We ran PET-OMAD-S (machine-learned potential) on Cu4AuRh (space group #47) (+3% biaxial strain parallel to (001), zero out-of-plane strain) and found that its strain-induced change in total energy is 24.06 meV/atom and its average in-plane stress (σxx + σyy)/2 (tensile > 0) is 9.218 GPa. When Cu3BiO4 (space group P63/mmc) is calculated with r2SCAN+D3(BJ) (remark: doubtful), the formation enthalpy is -0.6 eV/atom. We ran optPBE-vdW on CaCuCl4 (space group I4/mcm) and found that its calculated electronic band gap is 0.0 eV. We ran HSE06 on YSi3 (space group #139) and found that its formation enthalpy is -0.4 eV/atom. We ran BLYP on gamma AlTi (applied [110]–[001] shear of +3%) and found that its density of electronic states g(E) within roughly 0.2 eV on either side of the Fermi level is 0.928 states/eV per atom, its mean Fermi speed is 3.587 10⁵ m/s, its strain-induced change in total energy is 4.516 meV/atom and its τ is 2.855 GPa. We ran r2SCAN on LiRbGeF6 (space group #149) (+3% (11-20) biaxial strain) and found that its lowest photon energy hν with α ≥ 10 μm⁻¹ is 7.946 eV, its power reflection coefficient at 589 nm is 2.465 %, its n at 589 nm is 1.373, its extinction coefficient at 589 nm is 0.000, its n at 193 nm is 1.465 and its extinction coefficient at 193 nm is 0.000. We ran SevenNet-0 (machine-learned potential) on HgCd3S4 (space group #160) (+1% (11-20) biaxial strain) and found that its strain-induced change in total energy is 1.017 meV/atom and its average in-plane stress (σxx + σyy)/2 (tensile > 0) is 0.642 GPa. We ran LDA on Pt2SnZrSe8 (space group #10) and found that its calculated electronic band gap is 0.4 eV. When Pb3CdSe4 (space group P4/mmm) (-1.5% uniaxial strain along [110]) is calculated with GFN1-xTB (tight binding), the strain-induced change in total energy is 3.902 meV/atom and the uniaxial stress (tension positive) is -3.378 GPa. We ran rSCAN on LiBrF6 (space group R-3m) and found that its reciprocal of the direction-averaged inverse hole effective mass is 4.166 m₀. When Cu4ScGd (space group #11) is calculated with HSE12s (remark: doubtful: it includes the strain energy of another functional's geometry), the ΔE vs. Pmna order is -0.764 meV/atom. We ran HSE06+D3(BJ) on ZrHfSe10 (space group #38) (-2.4% (001) biaxial strain) and found that its strain-induced change in total energy is 13.25 meV/atom and its average in-plane stress (σxx + σyy)/2 (tensile > 0) is -3.812 GPa.